Calculated properties

Task: estimate the DFT (PBEsol) result for cubic Al₂MgSe₄ [Fd3̄m, No. 227].
Answer: bulk modulus 69 GPa

Task: estimate the DFT (PBE) result for the point defect Ge_Al (next to 8 Al and 4 Mo) in tetragonal Al₆MoNb [P4/mmm, No. 123] (1 of 24 replaced).
Answer: substitution energy 0.9 eV

Q: What does DFT (PBEsol) give for a (110)-oriented tetragonal Al₃Ni₂Co surface [P4/mmm, No. 123] (4.0 Å thick)?
A: The mean distance to the nearest neighbour is 2.461 Å, the distance between the film's outermost nuclei is 2.187 Å and the shortest distance between two atoms is 2.459 Å.

Q: What does DFT (r2SCAN) give for monoclinic Ti₂WHfO₈ [Pm, No. 6]?
A: The density of states within about 0.4 eV of the Fermi level is 0.134 states/eV per atom.